Simulation summary

According to GFN1-xTB (tight binding), CoNi3Si8 (Pm-3m) (under biaxial strain of -1% in the (111) plane) has a mean atomic volume of 14.4 Å^3/atom.